Calculated properties

gas-phase dissociative electron attachment e⁻ + SbMe2(tBu) → SbMe(tBu) + CH3⁻ | r2SCAN-D4//ωB97X-D3(BJ) (remark: not checked against measurements) | thermodynamic threshold (T = 0 K) 2.43 eV
gas-phase ion-pair formation e⁻ + CoCp(CO)(NMe3) → Co(CO)(NMe3)⁺ + Cp⁻ + e⁻ | B2GP-PLYP-D3(BJ)//ωB97X-D3(BJ) (remark: not checked against measurements; the double hybrid and the other functionals disagree; a ground state's spin is unsure; spin-contaminated) | thermodynamic threshold (T = 0 K) 5.98 eV
the gas-phase dissociative ionization e⁻ + CrO2(OEt)2 → CrO2(OEt) + OEt⁺ (rearranged) + 2 e⁻ | PBE0-D3(BJ)//ωB97X-D3(BJ) (remark: not checked against measurements; the double hybrid and the other functionals disagree) | thermodynamic threshold (T = 0 K) 9.23 eV
gas-phase ion-pair formation e⁻ + TeMe(OSiMe3) → TeMe⁻ + OSiMe3⁺ (rearranged) + e⁻ | CCSD(T)//ωB97X-D3(BJ) (remark: not checked against measurements) | thermodynamic threshold (T = 0 K) 7.21 eV
dissociative ionization of gaseous Cr(CO)5(NH3) to Cr(CO)5⁺ + NH3 + 2e⁻ by electron impact | B2GP-PLYP-D3(BJ)//ωB97X-D3(BJ) (remark: not checked against measurements; the double hybrid and the other functionals disagree; a ground state's spin is unsure) | thermodynamic threshold (T = 0 K) 10.27 eV
the gas-phase dissociative electron attachment e⁻ + Co(CO)2(NO)(SMe2) → Co(CO)2(SMe2) + NO⁻ | B2GP-PLYP-D3(BJ)//ωB97X-D3(BJ) (remark: not checked against measurements; spin-contaminated) | thermodynamic threshold (T = 0 K) 1.89 eV
gas-phase dissociative ionization e⁻ + Mg(NMe2)2 → Mg(NMe2) + NMe2⁺ (rearranged) + 2 e⁻ | CCSD(T)//ωB97X-D3(BJ) (remark: not checked against measurements) | thermodynamic threshold (T = 0 K) 8.69 eV
gas-phase electron-impact dissociative ionization e + CoBr(CO)3 → Co(CO)3⁺ + Br + 2e | CCSD(T)//ωB97X-D3(BJ) (remark: not checked against measurements; some of this molecule's thresholds have a large triples correction; a ground state's spin is unsure) | thermodynamic threshold (T = 0 K) 10.27 eV
gas-phase dissociative ionization e⁻ + LaCl2(OtBu) → LaCl(OtBu)⁺ + Cl + 2 e⁻ | r2SCAN-D4//ωB97X-D3(BJ) (remark: not checked against measurements) | thermodynamic threshold (T = 0 K) 10.44 eV
gas-phase dissociative electron attachment e⁻ + SbCl2(NEt2) → SbCl2 + NEt2⁻ | PBE0-D3(BJ)//ωB97X-D3(BJ) (remark: not checked against measurements) | thermodynamic threshold (T = 0 K) 1.70 eV
gas-phase dissociative ionization e⁻ + Ru(CO)2(tBu-dad) → Ru(CO)2 + tBu-dad⁺ + 2 e⁻, tBu-dad: 1,4-di-tert-butyl-1,4-diazabutadiene | B2GP-PLYP-D3(BJ)//ωB97X-D3(BJ) (remark: not checked against measurements; a ground state's spin is unsure) | thermodynamic threshold (T = 0 K) 11.14 eV
gas-phase dissociative ionization e⁻ + SnMe3(NiPr2) → SnMe2(NiPr2) + CH3⁺ + 2 e⁻ | B2GP-PLYP-D3(BJ)//ωB97X-D3(BJ) (remark: not checked against measurements) | thermodynamic threshold (T = 0 K) 12.53 eV
gas-phase dissociative electron attachment e⁻ + VHEt3 → VEt3 + H⁻ | ωB97M-V//ωB97X-D3(BJ) (remark: not checked against measurements) | thermodynamic threshold (T = 0 K) 1.35 eV
gas-phase ion-pair formation e⁻ + Pt(MeCp)Me2(NH2) → Pt(MeCp)Me2⁺ + NH2⁻ + e⁻ | ωB97M-V//ωB97X-D3(BJ) (remark: not checked against measurements) | thermodynamic threshold (T = 0 K) 8.15 eV
gas-phase dissociative electron attachment e⁻ + Ta(NtBu)Cl → TaCl⁻ + NtBu | CCSD(T)//ωB97X-D3(BJ) (remark: not checked against measurements; includes a large, rough spin-orbit shift) | thermodynamic threshold (T = 0 K) 4.90 eV
gas-phase ion-pair formation e⁻ + Ti(NMe2)(OH)3 → Ti(NMe2)(OH)2⁺ + OH⁻ + e⁻ | CCSD(T)//ωB97X-D3(BJ) (remark: not checked against measurements) | thermodynamic threshold (T = 0 K) 9.38 eV
the gas-phase dissociative electron attachment e⁻ + IrCp(CO)(thf) → IrCp(CO)⁻ + THF, thf: tetrahydrofuran | PBE0-D3(BJ)//ωB97X-D3(BJ) (remark: not checked against measurements) | thermodynamic threshold (T = 0 K) -0.47 eV
the gas-phase dissociative ionization e⁻ + SiCl2(NMe2)2 → SiCl(NMe2)2⁺ + Cl + 2 e⁻ | CCSD(T)//ωB97X-D3(BJ) (remark: not checked against measurements) | thermodynamic threshold (T = 0 K) 10.66 eV
gas-phase dissociative ionization e⁻ + PH(NEt2)2 → PH(NEt2) + NEt2⁺ (rearranged) + 2 e⁻ | ωB97M-V//ωB97X-D3(BJ) (remark: not checked against measurements) | thermodynamic threshold (T = 0 K) 7.91 eV
the gas-phase dissociative electron attachment e⁻ + NbO(OH)(OiPr)2 → Nb(OH)(OiPr)2⁻ + O | PBE0-D3(BJ)//ωB97X-D3(BJ) (remark: not checked against measurements) | thermodynamic threshold (T = 0 K) 7.47 eV
the gas-phase ion-pair formation e⁻ + Zr(OMe)4(PH3) → Zr(OMe)3(PH3)⁺ + OCH3⁻ + e⁻ | ωB97M-V//ωB97X-D3(BJ) (remark: not checked against measurements) | thermodynamic threshold (T = 0 K) 7.89 eV
gas-phase dissociative ionization e⁻ + YCl2(NHtBu) → YCl(NHtBu)⁺ (rearranged) + Cl + 2 e⁻ | B2GP-PLYP-D3(BJ)//ωB97X-D3(BJ) (remark: not checked against measurements) | thermodynamic threshold (T = 0 K) 10.92 eV
electron-induced cleavage of a free Mn(OH)(CO)3 molecule into neutral Mn(CO)3, the OH⁺ fragment ion and 2 outgoing electrons | CCSD(T)//ωB97X-D3(BJ) (remark: not checked against measurements; some of this molecule's thresholds have a large triples correction; spin-contaminated) | thermodynamic threshold (T = 0 K) 17.69 eV
gas-phase electron-impact dissociative ionization e + ZrCl4(OH2) → ZrCl3(OH2)⁺ + Cl + 2e | CCSD(T)//ωB97X-D3(BJ) (remark: not checked against measurements) | thermodynamic threshold (T = 0 K) 11.17 eV
gas-phase dissociative ionization e⁻ + AuMe3(PMe3) → AuMe2(PMe3) + CH3⁺ + 2 e⁻ | CCSD(T)//ωB97X-D3(BJ) (remark: not checked against measurements) | thermodynamic threshold (T = 0 K) 12.30 eV
gas-phase electron-impact dissociative ionization of WOCl4·THF to neutral WOCl3·THF + Cl⁺, with 2 electrons outgoing, thf: tetrahydrofuran | r2SCAN-D4//ωB97X-D3(BJ) (remark: not checked against measurements) | thermodynamic threshold (T = 0 K) 15.85 eV
the gas-phase dissociative ionization e⁻ + Sn(allyl)2 → Sn(allyl)⁺ + allyl + 2 e⁻ | CCSD(T)//ωB97X-D3(BJ) (remark: not checked against measurements) | thermodynamic threshold (T = 0 K) 8.28 eV
the gas-phase dissociative ionization e⁻ + GaCl2(NiPr2) → GaCl2 + NiPr2⁺ (rearranged) + 2 e⁻ | ωB97M-V//ωB97X-D3(BJ) (remark: not checked against measurements) | thermodynamic threshold (T = 0 K) 7.73 eV
gas-phase ion-pair formation e⁻ + BMe2Ph → BMePh⁺ + CH3⁻ + e⁻ | r2SCAN-D4//ωB97X-D3(BJ) (remark: not checked against measurements) | thermodynamic threshold (T = 0 K) 10.00 eV
the gas-phase dissociative electron attachment e⁻ + Nb(tBu)F4 → NbF4 + tBu⁻ | B2GP-PLYP-D3(BJ)//ωB97X-D3(BJ) (remark: not checked against measurements) | thermodynamic threshold (T = 0 K) 2.25 eV
gas-phase dissociative ionization e⁻ + Hf(GeH3)(NMe2)3 → Hf(NMe2)3⁺ + GeH3 + 2 e⁻ | B2GP-PLYP-D3(BJ)//ωB97X-D3(BJ) (remark: not checked against measurements) | thermodynamic threshold (T = 0 K) 8.48 eV
SnCl3 + rearranged NSi2H6⁺ + 2e⁻ channel in the electron ionization of gas-phase SnCl3(NSi2H6) | CCSD(T)//ωB97X-D3(BJ) (remark: not checked against measurements) | thermodynamic threshold (T = 0 K) 9.26 eV